Simulation summary

When an ordered monolayer of the alcohol C10H5F17O (R-OH → RO* + H*, R = 1H,1H,2H,2H-perfluorodecyl, H* on a surface anion) on clean monoclinic HfO<sub>2</sub>(-111) is calculated with BEEF-vdW on rev-vdW-DF2 geometries (remark: not checked against measurements; a small difference, which magnifies errors; at one density or more, protons moved, so the layer isn't quite the equation's product), the differential reaction energy per molecule from 2.29 to 3.44 molecules/nm² (negative = favorable) is -1.7 eV.
When the reaction Al(C2H5)2(Cp)* → Al(C2H5)2* + (Cp)* on Al/Co-terminated CoAl(110) is calculated with harmonic transition-state theory on rev-vdW-DF2 (remark: this method missed its lab check on barriers; the program warned about an electronic state; no saddle was found on the path), the base-10 logarithm of the forward reaction rate constant in s⁻¹ at 200 °C is 9.2, the base-10 logarithm of the forward reaction rate constant in s⁻¹ at 300 °C is 10.3, the base-10 logarithm of the forward reaction rate constant in s⁻¹ at 400 °C is 11.1, the log10(k<sub>rev</sub>/s⁻¹) at 300 °C, per site at unit coverages is 11.4 and the log10 of the reaction probability per incident gas molecule at 300 °C is 0.0.